Simulation summary

## Al2O3 on Al0.25Ga0.75N(0001), Al atom (bonded to 3 O at 1.71 to 2.20 Å and 1 N at 1.90 Å; 2.5 Å from the defect's centre; 1.0 Å into the amorphous Al2O3 from the interface at the N face (000-1) of Al0.25Ga0.75N) at an O vacancy (charge +2; 1.1 Å into the amorphous Al2O3 from the interface at the N face (000-1) of Al0.25Ga0.75N) in a stack
PBEsol ΔSCF on HSE06 geometries results
remark: atoms' shifts narrowly missed their lab check; one small model of the interface; the glass has partly ordered; includes a wider rearrangement of the stack; the frozen core made Al's shifts 12% off in test molecules
contribution of final-state screening to the aluminum 2p XPS shift compared with the same atom without the defect: -0.20 eV